Simulation summary

When SnCl₃⁺ formation from gas-phase SnCl₃I (e⁻ + SnCl₃I → SnCl₃⁺ + I + 2e⁻) is calculated with CCSD(T)//ωB97X-D3(BJ) (remark: not checked against measurements), the thermochemical threshold at 0 K is 11.08 eV.

When the PH₃⁺ + GaCl + 2e⁻ fragmentation channel of gas-phase GaCl(PH₃) under electron impact is calculated with ωB97M-V//ωB97X-D3(BJ) (remark: not checked against measurements), the thermochemical threshold at 0 K is 9.96 eV.

We ran B2GP-PLYP-D3(BJ)//ωB97X-D3(BJ) on the dissociative (e,2e) reaction of gas-phase HfFCl₂ leading to neutral HfCl₂ and the F⁺ ion (remark: not checked against measurements; spin-contaminated) and found that its thermochemical threshold at 0 K is 24.17 eV.

When the gas-phase dissociative ionization e⁻ + iPr-amd → (CH3)2CHNCNCH(CH3)2⁺ + CH3 + 2 e⁻ (parent molecule: the neutral radical of the N,N'-diisopropylacetamidinato ligand) is calculated with B2GP-PLYP-D3(BJ)//ωB97X-D3(BJ) (remark: not checked against measurements), the thermochemical threshold at 0 K is 9.19 eV.

When the gas-phase dissociative ionization e⁻ + GaMe(nPr) → Ga(nPr)⁺ + CH3 + 2 e⁻ is calculated with CCSD(T)//ωB97X-D3(BJ) (remark: not checked against measurements), the thermochemical threshold at 0 K is 8.81 eV.

We ran ωB97M-V//ωB97X-D3(BJ) on e + CHF=CH → F + C₂H₂+ + 2e (dissociative ionization, gas phase) (parent molecule: 2-fluorovinyl radical) (remark: not checked against measurements) and found that its thermochemical threshold at 0 K is 13.13 eV.

When electron-attachment-induced dissociation of gaseous GeH₂(py) into GeH(py) and a free H⁻ ion (py: pyridine) is calculated with B2GP-PLYP-D3(BJ)//ωB97X-D3(BJ) (remark: not checked against measurements), the thermochemical threshold at 0 K is 2.34 eV.

We ran ωB97M-V//ωB97X-D3(BJ) on the gas-phase dissociative electron attachment e⁻ + AlF3(py) → AlF2(py) + F⁻ (py: pyridine) (remark: not checked against measurements) and found that its thermochemical threshold at 0 K is 3.88 eV.

We ran B2GP-PLYP-D3(BJ)//ωB97X-D3(BJ) on the fragmentation of gaseous Li(OH) into Li⁻ and OH upon electron attachment (remark: not checked against measurements) and found that its thermochemical threshold at 0 K is 3.89 eV.

We ran PBE0-D3(BJ)//ωB97X-D3(BJ) on dissociative electron attachment to gas-phase CHFClI yielding CHClI⁻ + F (remark: not checked against measurements) and found that its thermochemical threshold at 0 K is 2.90 eV.

We ran ωB97M-V//ωB97X-D3(BJ) on the gas-phase ion-pair formation e⁻ + Ir(allyl)(CO)3 → Ir(allyl)(CO)2⁻ + CO⁺ + e⁻ (remark: not checked against measurements) and found that its thermochemical threshold at 0 K is 14.42 eV.

When dissociative electron attachment to gas-phase GaH₂I yielding GaHI⁻ + H is calculated with PBE0-D3(BJ)//ωB97X-D3(BJ) (remark: not checked against measurements), the thermochemical threshold at 0 K is 1.00 eV.

When the gas-phase dissociative ionization e⁻ + SiCpH2 → SiCpH + H⁺ + 2 e⁻ is calculated with CCSD(T)//ωB97X-D3(BJ) (remark: not checked against measurements), the thermochemical threshold at 0 K is 15.82 eV.

When the dipolar dissociation (DD) channel e⁻ + Si(GeH₃)F₃ → F⁻ + [Si(GeH₃)F₂]⁺ + e⁻ (gas phase) is calculated with B2GP-PLYP-D3(BJ)//ωB97X-D3(BJ) (remark: not checked against measurements), the thermochemical threshold at 0 K is 10.79 eV.

When the gas-phase dissociative electron attachment e⁻ + ZnMe(SiMe3) → Zn(SiMe3) + CH3⁻ is calculated with r²SCAN-D4//ωB97X-D3(BJ) (remark: not checked against measurements), the thermochemical threshold at 0 K is 2.89 eV.

When the gas-phase dissociative electron attachment e⁻ + TiCl3(NEt2) → TiCl2(NEt2) + Cl⁻ is calculated with ωB97M-V//ωB97X-D3(BJ) (remark: not checked against measurements), the thermochemical threshold at 0 K is 0.41 eV.

We ran ωB97M-V//ωB97X-D3(BJ) on the gas-phase dipolar dissociation e⁻ + GaF₂(NH₂) → GaF₂⁻ + NH₂⁺ + e⁻ (remark: not checked against measurements) and found that its thermochemical threshold at 0 K is 11.87 eV.

We ran B2GP-PLYP-D3(BJ)//ωB97X-D3(BJ) on the gas-phase dissociative ionization e⁻ + HfEt(NMe2) → Hf(NMe2) + C2H5⁺ + 2 e⁻ (remark: not checked against measurements; the spin-orbit correction may lower a closed shell slightly too much) and found that its thermochemical threshold at 0 K is 10.90 eV.

When the gas-phase dissociative electron attachment e⁻ + Y(tBu)Cl2 → Y(tBu)Cl + Cl⁻ is calculated with r²SCAN-D4//ωB97X-D3(BJ) (remark: not checked against measurements), the thermochemical threshold at 0 K is 1.79 eV.

We ran r²SCAN-D4//ωB97X-D3(BJ) on the gas-phase dissociative electron attachment e⁻ + TaCl5(NCMe) → TaCl4(NCMe)⁻ + Cl (NCMe: acetonitrile) (remark: not checked against measurements) and found that its thermochemical threshold at 0 K is 1.98 eV.

We ran B2GP-PLYP-D3(BJ)//ωB97X-D3(BJ) on the gas-phase dissociative ionization e⁻ + Si(OEt)3 → Si(OEt)2 + OEt⁺ (rearranged) + 2 e⁻ (remark: not checked against measurements) and found that its thermochemical threshold at 0 K is 9.14 eV.

We ran B2GP-PLYP-D3(BJ)//ωB97X-D3(BJ) on the gas-phase dissociative electron attachment e⁻ + SiMe2(OiPr) → SiMe2⁻ + OiPr (remark: not checked against measurements) and found that its thermochemical threshold at 0 K is 3.51 eV.

When the gas-phase dissociative electron attachment e⁻ + InMe2(CF3) → InMe2 + CF3⁻ is calculated with PBE0-D3(BJ)//ωB97X-D3(BJ) (remark: not checked against measurements), the thermochemical threshold at 0 K is 1.13 eV.

When the gas-phase dissociative electron attachment e⁻ + AsHMe2 → AsHMe + CH3⁻ is calculated with ωB97M-V//ωB97X-D3(BJ) (remark: not checked against measurements), the thermochemical threshold at 0 K is 2.64 eV.

We ran B2GP-PLYP-D3(BJ)//ωB97X-D3(BJ) on the gas-phase dissociative ionization e⁻ + PHMe → PH + CH3⁺ + 2 e⁻ (remark: not checked against measurements) and found that its thermochemical threshold at 0 K is 12.55 eV.

When the gas-phase dissociative ionization e⁻ + Ta(NtBu)(NEt2)3 → Ta(NEt2)3 + NtBu⁺ (rearranged) + 2 e⁻ is calculated with B2GP-PLYP-D3(BJ)//ωB97X-D3(BJ) (remark: not checked against measurements), the thermochemical threshold at 0 K is 12.53 eV.

We ran CCSD(T)//ωB97X-D3(BJ) on the gas-phase dissociative electron attachment e⁻ + EtCHO → CH2CH2CHO⁻ + H (parent molecule: propanal) (remark: not checked against measurements) and found that its thermochemical threshold at 0 K is 3.65 eV.

When the gas-phase dissociative electron attachment e⁻ + InMe2(NH3) → InMe(NH3)⁻ (as loosely held pieces) + CH3 is calculated with B2GP-PLYP-D3(BJ)//ωB97X-D3(BJ) (remark: not checked against measurements), the thermochemical threshold at 0 K is 1.24 eV.

When the gas-phase dissociative ionization e⁻ + Hf(NEtMe)4 → Hf(NEtMe)3 + NEtMe⁺ (rearranged) + 2 e⁻ is calculated with r²SCAN-D4//ωB97X-D3(BJ) (remark: not checked against measurements), the thermochemical threshold at 0 K is 9.18 eV.

We ran B2GP-PLYP-D3(BJ)//ωB97X-D3(BJ) on the gas-phase dissociative ionization e⁻ + Ru(dmae)2 → Ru(dmae) + dmae⁺ (rearranged) + 2 e⁻ (dmae: 2-dimethylaminoethoxo) (remark: not checked against measurements; a ground state's spin is unsure; spin-contaminated) and found that its thermochemical threshold at 0 K is 10.10 eV.

When the gas-phase ion-pair formation e⁻ + Ir(C5Me5)(C2H4) → Ir(C2H4)⁺ + C5Me5⁻ + e⁻ is calculated with ωB97M-V//ωB97X-D3(BJ) (remark: not checked against measurements), the thermochemical threshold at 0 K is 10.22 eV.

We ran r²SCAN-D4//ωB97X-D3(BJ) on the gas-phase dissociative ionization e⁻ + 1,3,5-C6H3F3 → C6H3F2⁺ (SMILES Fc1c[c]cc(F)c1) + F + 2 e⁻ (parent molecule: 1,3,5-trifluorobenzene) and found that its thermochemical threshold at 0 K is 14.23 eV.